Calculated properties

Task: estimate the DFT (PBEsol) result for tetragonal SnCo2U2(100) (P4/mbm) (10.8 Å thick film).
Answer: density of states within about 0.2 eV of the Fermi level 1.960 states/eV per atom, spin polarisation near the Fermi level 36.79 % and largest spin moment on one atom 1.772 μB